compound & theory & remark & result \\
\hline
substitutional As at the Rh site 4.3 Å below the Al/Rh-terminated RhAl(110) surface & BEEF-vdW on rescaled rev-vdW-DF2 geometries & the same calculation in rev-vdW-DF2 missed its lab check on pure metals & energy change on replacing one rhodium atom with arsenic drawn from gaseous AsH$_{3}$ less 3/2 H$_{2}$, the removed atom going to solid rhodium 3.18 eV \\
Cu-doped Rh(110) (one substitutional Cu in the topmost layer) & RPBE on rescaled rev-vdW-DF2 geometries & the same calculation in rev-vdW-DF2 missed its lab check on pure metals & substitution energy of Cu for Rh relative to bulk Cu and bulk Rh -0.25 eV; impurity segregation energy, E(this site) − E(same site type 5.2 Å deep) -0.51 eV \\